We ran r²SCAN on the tetragonal Mo2FeB2 (201) surface [P4/mbm] and found that its r²SCAN adsorption energy of H is -0.88 eV, its r²SCAN adsorption energy of N is -1.26 eV and its r2SCAN adsorption energy of H relative to that of N is 0.375 eV.
When the cubic TiNiZn2 (110) surface [F-43m] is calculated with r²SCAN, the r²SCAN adsorption energy of H is -1.00 eV, the r²SCAN adsorption energy of OH is -1.92 eV and the r²SCAN adsorption energy difference ΔE_H − ΔE_OH is 0.92 eV.
When the CsCl-type HfRh (110) surface is calculated with r²SCAN, the r²SCAN adsorption energy of H is -0.65 eV, the r²SCAN adsorption energy of S is -3.206 eV and the r2SCAN adsorption energy of H relative to that of S is 2.56 eV.
When the triclinic Fe2Co13 (-113) surface [P-1] is calculated with r²SCAN, the r²SCAN adsorption energy of H is -0.72 eV, the r²SCAN adsorption energy of S is -2.14 eV and the r2SCAN adsorption energy of H relative to that of S is 1.42 eV.
When the tetragonal Mn12Ge5 (110) surface [I4/m] (slab: large) is calculated with r²SCAN, the r²SCAN adsorption energy of H is -0.56 eV, the r²SCAN adsorption energy of N is -0.97 eV and the r2SCAN adsorption energy of H relative to that of N is 0.413 eV.
We ran r²SCAN on the cubic AlTi3N4 (100) surface [Pm-3m] and found that its r²SCAN adsorption energy of H is -0.79 eV, its r²SCAN adsorption energy of OH is -1.911 eV and its r²SCAN adsorption energy difference ΔE_H − ΔE_OH is 1.12 eV.
We ran r²SCAN on the (210) surface of allabogdanite (Fe2P) [Pnma] and found that its r²SCAN adsorption energy of H is -0.634 eV.
When the hexagonal TiCoSi (11-21) surface [P-62m] is calculated with r²SCAN, the r²SCAN adsorption energy of H is -1.03 eV, the r²SCAN adsorption energy of N is -1.81 eV and the r2SCAN adsorption energy of H relative to that of N is 0.78 eV.
We ran r²SCAN on the (010) surface of Zr3RuO [Cmcm] and found that its r²SCAN adsorption energy of H is -1.119 eV.
When the orthorhombic ordered Pd2Ge0.5Si0.5 (114) surface [Pnma] is calculated with r²SCAN, the r²SCAN adsorption energy of H is -0.46 eV, the r²SCAN adsorption energy of S is -1.289 eV and the r2SCAN adsorption energy of H relative to that of S is 0.83 eV.
We ran r²SCAN on the Au (111) surface (slab: large) and found that its r²SCAN adsorption energy of H is 0.14 eV, its r²SCAN adsorption energy of OH is 1.09 eV and its r²SCAN adsorption energy difference ΔE_H − ΔE_OH is -0.95 eV.
We ran r²SCAN on the monoclinic Dy2Rh3Si5 (001) surface [C2/c] and found that its r²SCAN adsorption energy of H is -0.34 eV, its r²SCAN adsorption energy of CO is -1.53 eV and its r²SCAN adsorption energy difference ΔE_H − ΔE_CO is 1.19 eV.